Within r2SCAN meta-GGA, CsRbLi2Si4 (space group Imma) is found to have a volume of 30 Å³/atom.

Within DFT (PBE), GaLaPt2 (space group Cmcm, orthorhombic) is found to have a density of 12.41 g/cm³, an energy above competing phases of 54 meV/atom, a cohesive energy of 5.44 eV/atom and a states at Fermi level of 0.54 per eV per atom.

Within r2SCAN+rVV10, MoO2Br2 (space group Fmm2) is found to have a magnetic moment of 0.0 μB/atom.

Within HSE06 hybrid DFT, CsFO6S2 (space group P1, triclinic) is found to have a volume of 23 Å³/atom.

LiRh2Bi (space group Fm-3m) was studied in a learned potential, on a structure that the potential relaxed and DFT didn't, where its volume by a learned potential, on a structure that it relaxed and DFT didn't equals 15.17 Å³ per atom, its formation energy by a learned potential, on a structure that it relaxed and DFT didn't equals -0.287 eV per atom and its energy above rivals by a learned potential, on a structure that it relaxed and DFT didn't equals -2 meV per atom.

IrPt2Zn5 (space group Pnma) was studied in r2SCAN+rVV10, where its magnetic moment equals 0.0 μB/atom.

Within r2SCAN+D4, GeSe2 (germanium diselenide) (space group P42/nmc, tetragonal) is found to have a density of 4.94 g/cm³ and an energy above competing phases of 33 meV/atom. Measurements on GeSe2 (amorphous) find a density of 4.22 g/cm³.

Y2HfWO8 (space group C2) was studied in r2SCANh, where its calculated least direct gap equals 4.21 eV, its calculated band gap with spin-orbit coupling equals 4.04 eV, its density equals 7.52 g/cm³ and its energy above competing phases equals 31 meV/atom.

Within r2SCAN meta-GGA, I4K2Pb (space group I4/mmm, tetragonal) is found to have a density of 4.04 g/cm³, an energy above competing phases of 47 meV/atom and a cohesive energy of 2.63 eV/atom.

Yb6Ni3Al7O24 (space group I41/a) was studied in r2SCAN+U, where its density equals 6.92 g/cm³ and its energy above competing phases equals 33 meV/atom.

RaTe2 (space group I4/mcm, tetragonal) was studied in r2SCAN+rVV10, where its magnetic moment equals 0.0 μB/atom.

Within r2SCAN+rVV10, LuTe4Tl2Y (space group I-42m, tetragonal) is found to have a magnetic moment of 0.0 μB/atom.

Within an optimally tuned hybrid (PBE-based), KSr2I4Br (space group I4/mcm) is found to have a tuned share of exact exchange at short range of 48.4 % and a spread of the Wannier function that it's tuned on of 2.41 Å².

Cs2O4Pt3 (space group Fmmm, orthorhombic) was studied in HSE06 hybrid DFT, where its formation energy equals -0.8 eV/atom.

Within r2SCAN+U, CoLiMnO4 (space group Imma, orthorhombic) (element: Li) is found to have a mean binding energy of the Li of 5.10 eV per atom, a mean voltage for removing all the Li of 5.10 V, a swelling with the Li, against the emptied crystal of 2.5 %, an energy above rivals with all the Li removed of 152 meV per atom and a mean voltage of taking out all its Li of 5.10 V.

Within DFT (PBE), AlO3Sb (space group P-31m, trigonal) is found to have a calculated band gap of 3.5 eV.

Ge2Mn2Zr (space group I4/mmm, tetragonal) was studied in r2SCAN meta-GGA, where its volume equals 16 Å³/atom.

Ta3W3B2P4 (space group Amm2) (no spin) was studied in DFT (PBE), where its density equals 12.45 g/cm³, its cohesive energy equals 6.95 eV/atom and its states at Fermi level equals 0.35 per eV per atom.

Ca2HNaSn (space group P4/mmm, tetragonal) was studied in r2SCAN+rVV10, where its formation energy equals -0.6 eV/atom.

Within r2SCAN+D4, AgLuOSe (space group Pmmn, orthorhombic) is found to have a formation energy of -2.1 eV/atom.

Within r2SCAN meta-GGA, Ge3Pa (space group Pm-3m, cubic) is found to have a formation energy of -0.4 eV/atom.

NaPbSbTe3 (space group Cc, monoclinic) was studied in HSE06 hybrid DFT, where its calculated band gap equals 0.7 eV.

Within r2SCAN meta-GGA, HfMo2N (space group P4/nmm, tetragonal) is found to have a volume of 14 Å³/atom.

Within DFT (PBE), B2Rh3Sm (space group P6/mmm, hexagonal) is found to have a bulk modulus of 207 GPa.